First-principles data

SiB4As3 in P-43m
functional: r2SCAN, with independent particles
film extinction coefficient at 193 nm: 3.61
index of refraction of the film at 193 nm: 2.71
thickness for OD 3 at 193 nm: 28 nm

Ta3Ge in Pnma
functional: r2SCAN, with independent particles
film extinction coefficient at 193 nm: 2.42
index of refraction of the film at 193 nm: 2.01
thickness for OD 3 at 193 nm: 43 nm

MnRuSn in Cmcm
functional: r2SCAN, with independent particles
film extinction coefficient at 193 nm: 2.21
index of refraction of the film at 193 nm: 1.82
thickness for OD 3 at 193 nm: 48 nm

Ni2FeO3 in Immm
functional: r2SCAN with the gap of HSE06, with independent particles
film extinction coefficient at 193 nm: 1.53
index of refraction of the film at 193 nm: 1.72

Ba4Zn3Ga5 in P-6m2
functional: r2SCAN, with independent particles
film extinction coefficient at 193 nm: 1.80
index of refraction of the film at 193 nm: 0.90
thickness for OD 3 at 193 nm: 63 nm

Ta6Nb4O7 in I4/mmm
functional: r2SCAN, with independent particles
film extinction coefficient at 193 nm: 2.12
index of refraction of the film at 193 nm: 1.73
thickness for OD 3 at 193 nm: 51 nm

MgRhBi in I4/mmm
functional: r2SCAN+rVV10, with independent particles
film extinction coefficient at 193 nm: 2.24
index of refraction of the film at 193 nm: 1.52
thickness for OD 3 at 193 nm: 49 nm

NaCa3Gd4Ti3Ta4NbO28 in P2/m
functional: r2SCAN with the gap of HSE06, with independent particles
film extinction coefficient at 193 nm: 1.17
index of refraction of the film at 193 nm: 2.30